With HSE06@PBE, we obtain for a (110)-oriented surface of ordered Ge0.5Si0.5O2 (space group #20) (10.0 Å film) a calculated minimum direct energy gap of 5.748 eV.
With PBEsol+D3, we obtain for a (11-20)-oriented surface of ordered In0.5Al0.5N (space group #160) (10.0 Å film) an E_vac − E_CBM of 4.28 eV.
With LAK, we obtain for the (010) surface of PbSO3 (space group P21/m) (10.8 Å film) (remark: doubtful: it includes the strain energy of another functional's geometry) a surface energy σ of 0.50 J/m2.
Calculations on a (010)-oriented surface of Sr4In2PN (space group #38) (7.9 Å film) with PET-OMat-S (machine-learned potential) yield a surface energy σ of 0.49 J/m2.